Calculated properties

1. MgAs₄ (space group P4₁2₁2, No. 92), (110) surface: r2SCAN+rVV10 (remark: may be polar) surface energy 0.84 J m⁻²
2. MgGa(HAsO₄)(AsO₄)·2H₂O (space group P2₁, No. 4), (001) surface: r2SCAN+rVV10 surface energy 0.72 J m⁻²
3. olivine-type Mg₂SnSe₄, (100) surface: r2SCAN meta-GGA surface energy 0.32 J m⁻²
4. Sc₅CN₄ (space group I4/m, No. 87), (001) surface: r2SCAN meta-GGA surface energy 1.41 J m⁻²